{"compound": "Zn4SiGe3O12", "space_group": "P-1", "method": "MACE-MPA-0 (machine-learned potential)", "energy of formation [eV/atom]": -1.74}
{"compound": "SnCo2Zr2(100) surface", "space_group": "Cmmm", "system": "slab thickness = 7.8 Å", "method": "r2SCAN+rVV10", "surface energy [J/m2]": 2.11}
{"compound": "stannite-type ZnCu2GeS4", "system": "substitutional C on the Zn site, 1/5 substitution", "method": "LDA", "remark": "doubtful: it includes the strain energy of another functional's geometry", "substitution energy [eV]": 5.83}
{"compound": "AgLaO(100) surface", "space_group": "P4/nmm", "system": "slab thickness = 10.0 Å", "method": "MS0", "work function [eV]": 2.27}